Task: estimate the PBEsol+DMFT result for Mn3Ga2Al (100) (space group Cmmm) (5.7-Å-thick slab).
Answer: largest lasting moment of a d shell in the paramagnet 3.482 μB and largest instantaneous moment of a d shell 3.630 μB